r2SCANh, of the electrons alone, at long wavelengths predicts that beta-HfB2O5 has a double refraction of 0.024 and an index of refraction of 1.913.

r2SCAN meta-GGA gives trigonal platinum(IV) selenide (space group P-3m1, #164) a bulk elastic modulus of 30 GPa.